First-principles data

Formula & System & Theory & Remark & Result \\
\hline
bare Si0.5Ge0.5(100), with buckled dimers (p(2×2)) & C atom (bonded to 2 F and C, and to Si of the surface) of intact adsorbed hexafluorobutadiene, coverage 0.82 per nm² & r2SCAN+rVV10 & one random arrangement of the alloy & shortest bond length C-F 1.37 Å; longest bond length C-F 1.38 Å; bond length C-C 1.51 Å; bond length C-Si (to the surface) 1.95 Å; height above the adsorbate-free surface's top heavy atom 1.4 Å \\
pristine GaAs(110) & C atom (bonded to 2 F and C, and to As of the surface) of intact adsorbed hexafluorobutadiene, adsorbate coverage of 0.74 per nm² & r2SCAN+rVV10 & - & shortest bond length C-F 1.37 Å; longest bond length C-F 1.39 Å; bond length C-C 1.49 Å; bond length C-As (to the surface) 2.00 Å; height above the adsorbate-free surface's top heavy atom 1.2 Å \\